DFT results

Calculations on the (110) surface of LaNiSi (space group I4₁md) (film thickness 5.9 Å) with PBE yield a density of electronic states g(E) within roughly 0.2 eV on either side of the Fermi level of 0.831 states/eV per atom.
With PW91, we obtain for TiNiSi2 (space group Pmmn) a density of electronic states g(E) within roughly 0.2 eV on either side of the Fermi level of 0.342 states/eV per atom.
With PBE, we obtain for the (101) surface of MgHg2 (space group I4/mmm) (10.5 Å film) (remark: doubtful) a density of electronic states g(E) within roughly 0.2 eV on either side of the Fermi level of 0.365 states/eV per atom.
With r2SCAN, we obtain for the (100) surface of FeB-type zirconium monosilicide (film thickness 6.9 Å) a density of electronic states g(E) within roughly 0.2 eV on either side of the Fermi level of 0.469 states/eV per atom.
With r2SCAN, we obtain for the (010) surface of IrNiGeSi (space group Pmc2₁) (film thickness 11.8 Å) (remark: doubtful) a density of electronic states g(E) within roughly 0.2 eV on either side of the Fermi level of 0.311 states/eV per atom.
With PBE, we obtain for Ti₂ZnSi (space group Pmmm) a density of electronic states g(E) within roughly 0.2 eV on either side of the Fermi level of 0.770 states/eV per atom.
With r2SCAN, we obtain for the (110) surface of AlCu (space group P4/mmm) (11.8 Å film) a density of electronic states g(E) within roughly 0.2 eV on either side of the Fermi level of 0.317 states/eV per atom.
With LDA, we obtain for ZrTaN₂ (space group C2/m) a density of electronic states g(E) within roughly 0.2 eV on either side of the Fermi level of 0.319 states/eV per atom.
With r2SCAN, we obtain for ThGaSi (space group I-4m2) a density of electronic states g(E) within roughly 0.2 eV on either side of the Fermi level of 0.648 states/eV per atom.
Calculations on the (110) surface of Ru₂PtNi (space group P4mm) (film thickness 5.7 Å) with PBE yield a density of electronic states g(E) within roughly 0.2 eV on either side of the Fermi level of 1.268 states/eV per atom.
With LDA, we obtain for a (001) surface slab of chromium (Cr) (about 10 Å thick, with nickel in place of the outermost chromium) a density of electronic states g(E) within roughly 0.2 eV on either side of the Fermi level of 1.336 states/eV per atom and a largest atomic spin magnetic moment of 0.000 μB.
With PBEsol, we obtain for the (100) surface of HfNiSi₂ (space group Pmn2₁) (film thickness 7.7 Å) a density of electronic states g(E) within roughly 0.2 eV on either side of the Fermi level of 0.403 states/eV per atom.
Calculations on titanium aluminide (TiAl) (space group P4/nmm) with r2SCAN+rVV10 yield a density of electronic states g(E) within roughly 0.2 eV on either side of the Fermi level of 0.912 states/eV per atom and a ⟨v_F⟩ of 2.585 10⁵ m/s.
Calculations on a (100) film of InAl6 (about 14 Å thick ({221} on the underlying cubic axes), with Sn for the outermost Al) with LDA yield a density of electronic states g(E) within roughly 0.2 eV on either side of the Fermi level of 0.450 states/eV per atom.
With PBEsol, we obtain for the (110) surface of WGeSi (space group I4mm) (film thickness 9.2 Å) a density of electronic states g(E) within roughly 0.2 eV on either side of the Fermi level of 0.587 states/eV per atom.
With PBEsol, we obtain for the (110) surface of fcc rhodium (film thickness 5.3 Å) a density of electronic states g(E) within roughly 0.2 eV on either side of the Fermi level of 2.281 states/eV per atom.